First-principles data

ErHfN2 in R-3m, neutral N vacancy (V_N) | r2SCAN (remark: 4f moments left out) | change of the net moment by a vacancy: 0.00 μB
NbPtAl in F-43m, neutral Pt vacancy (V_Pt) | r2SCAN | change of the net moment by a vacancy: 0.00 μB
MnTiO4 in P2_12_12, neutral O vacancy (V_O) | r2SCAN | change of the net moment by a vacancy: 0.00 μB
Bi2HfO4S in P4/mmm, neutral Bi vacancy | r2SCAN (remark: unsure) | change of the net moment by a vacancy: 0.00 μB
RuTaO5 in P2/c, neutral O vacancy (V_O) | r2SCAN | change of the net moment by a vacancy: 0.00 μB
K2ZnH2Te in Pmmn, neutral Zn vacancy (V_Zn) | r²SCAN+rVV10 | change of the net moment by a vacancy: 0.00 μB
MnCo4Al5 in R-3m, neutral Mn vacancy (V_Mn) | r2SCAN | change of the net moment by a vacancy: 0.01 μB
Ag2Te2Se in R-3m, neutral Ag vacancy (V_Ag) | r²SCAN+rVV10 | change of the net moment by a vacancy: 0.00 μB
Nd7CO10 in P-1, neutral Nd vacancy (V_Nd) | r2SCAN (remark: 4f moments left out) | change of the net moment by a vacancy: 1 μB
Sr2HfTiO6 in P2_1/c, neutral O vacancy (V_O) | r²SCAN+U | change of the net moment by a vacancy: 2 μB
Sm2CoHfO6 in P21/c, neutral O vacancy | r²SCAN+U+rVV10 (remark: 4f moments left out) | change of the net moment by a vacancy: 0.00 μB
ordered Mg0.5Hg0.5Te in R3m, neutral Te vacancy (V_Te) | r²SCAN+rVV10 | change of the net moment by a vacancy: 0.00 μB
Co2MnSc6O12 in I41/amd, neutral O vacancy | r²SCAN+U+rVV10 | change of the net moment by a vacancy: 0.00 μB
Hf2TiNb4C5 in P-3m1, neutral C vacancy | r2SCAN | change of the net moment by a vacancy: 0.00 μB
Ag2In2Te3S in C2, neutral Te vacancy | r²SCAN+rVV10 | change of the net moment by a vacancy: 0.00 μB
PtTi35N36 in P4/mmm, neutral N vacancy (V_N) | r2SCAN | change of the net moment by a vacancy: 0.00 μB